Computed values

formula  symmetry  system  functional  remark  result
In₂Al₄AsSb₅  P3m1, #156  at the lattice parameters of Ga₂Al₄AsSb₅  r2SCAN  -  lowest zone-center optical phonon frequency (negative if imaginary) 24.39 cm^-1
NaKPdC₂  P3m1, #156  -  LDA  without LO-TO splitting  top zone-centre optical mode 1866 cm^-1
TaNbWCu₃  Pm, #6  -  r2SCAN  -  heat of formation 0.19 eV atom⁻¹
Cu₂In₂S₃Te  C2, #5  -  r2SCAN  -  calculated Eg 0.34 eV
FeAlF₅  Immm, #71  -  HSE06  without LO-TO splitting  top zone-centre optical mode 685 cm^-1
TeS2  R-3m  -1% biaxial strain in the (0001) plane  r2SCAN+D3(BJ)  -  lowest zone-center optical phonon frequency (negative if imaginary) 54.20 cm^-1
ZrGa₂  P6/mmm, #191  -  r2SCAN+SOC  doubtful  mean carrier speed at the Fermi energy 4.741 10⁵ m/s
ZrAuIn  P6₃/mmc, #194  -  r2SCAN  -  length of lattice vector a 4.816 Å; c lattice constant 6.108 Å; mass density 10.91 g/cm³; mean NN distance 2.872 Å
Sr₂ZnCdO₂Te₂  Cm, #8  -  MACE-MPA-0+D3(BJ) (machine-learned potential)  -  bulk modulus B 44 GPa
SrZnO2  R-3m  +1% biaxial strain in the (10-10) plane  vdW-DF  -  E_strain 1.549 meV/atom; average in-plane stress (tensile positive) 1.300 GPa
MgNiCuZn  F4̄3m, #216  at 7.5 gigapascals  LDA  -  calculated Eg 0.00 eV
Lu₂HfN₃  P3̄m1, #164  at the lattice parameters of Y₂HfN₃  PBEsol  without LO-TO splitting  top zone-centre optical mode 489 cm^-1